Computed values

formula & system & functional & remark & shortest Hf–O bond length [angstrom] & longest Hf–O bond [angstrom] & shortest Hf–F bond length [angstrom] & longest Hf–F bond [angstrom] & hafnium–chlorine bond distance to the adsorbate [angstrom] \\
\hline
amorphous HfO2 with 6.7 F per nm² & surface Hf atom (bonded to 4 O and 2 F, and to Cl of the adsorbate; 3.3 Å below the adsorbate-free surface's top heavy atom) beside reacted SiCl4 (split into Cl3Si (on O) and Cl (on Hf)), coverage 0.84 per nm² & r2SCAN+rVV10 & one small patch, and a learned potential made the glass; the surface is metastable, as it has a lower form; other products may be lower & 2.01 & 2.22 & 2.09 & 2.13 & 2.65 \\